Within r2SCAN on HSE06 geometries, Si on Hf's site in monoclinic HfO2 [P21/c] (charge +1, spin 1/2, about C1 symmetry, nucleus: O with 1 Si at 1.79 Å and 2 Hf at 2.39 to 2.51 Å, 2.19 Å from the atom with the most spin) (remark: in a test radical the isotropic part was over 25% off the all-electron value) is found to have an isotropic ¹⁷O hyperfine coupling a of -78.3 MHz and an axial ¹⁷O hyperfine coupling b (A∥ = a + 2b) of -69.6 MHz.